triclinic InGaAl2N4 in P1, no. 1 / SevenNet-l3i5+D3(BJ) (machine-learned potential) / ΔE_mix vs. Cm GaAlN2 and Cm InAlN2: 14.10 meV/atom
triclinic InGa3Al4N8 in P1, no. 1 / SevenNet-l3i5+D3(BJ) (machine-learned potential) / ΔE_mix vs. Cm GaAlN2 and Cm InAlN2: 13.55 meV/atom